Computed values

[DFT (PBEsol)] RbCa2Cl5 in Immm, (100) surface, 8.4 Å film: computed minimum direct band gap = 4.572 eV
[rVV10] Mg3Y3Pt2Al in P-62m: computed band gap E_g = 0.00 eV
[r2SCAN meta-GGA] WNbPt2 in C2/m: computed band gap E_g = 0.00 eV
[PET-OMat-S (machine-learned potential)] TiFeP(001) surface in Pnma, slab thickness = 6.7 Å: surface energy per unit area = 2.42 J m⁻²
[PET-MAD-S 1.6+D3(BJ) (machine-learned potential)] Mg2Cd4Hg2AsTe7 in P1, pair in the close arrangement: binding energy E_b of the defect pair (negative for attraction) = 0.292 eV
[r²SCAN+D3(BJ)] ordered WTe0.75S1.25 in Pm: average DOS within approximately ±0.4 eV of the Fermi level = 0.222 states/eV per atom, mixing energy relative to WTe2 and WS2 in the Pmn21 structure = -14.08 meV/atom
[PET-OMat-S+D3(BJ) (machine-learned potential)] ordered Ga0.25Al0.75N in P-4m2, cadmium substituting for aluminum (CdAl) (site 2 of 2), sublattice concentration 1/24: energy of substitution = 5.21 eV
[r2SCAN meta-GGA] HfZr2SnO8 in P-42m (remark: doubtful: two programs disagree under PBEsol): hole conductivity effective mass (directional harmonic mean) = 2.853 m_e
[DFT (PBEsol)] PtNiAl2, slab model of the (110) surface, approx. thickness 8 Å, Ga instead of the outermost Al: workfunction = 4.81 eV
[r²SCAN+SOC] CaYAgS3(100) surface in P2_1/m, slab thickness = 7.3 Å: electron affinity χ = 4.01 eV
[DFT (PBEsol)] NaLiO2 in Cmmm: volume = 12.5 Å^3/atom
[r2SCAN meta-GGA] Co2Pt6Ni in Fmmm: average DOS within approximately ±0.2 eV of the Fermi level = 0.718 states/eV per atom, spin polarization around the Fermi energy = -51.54 %, maximum atom-resolved spin moment = 2.261 μB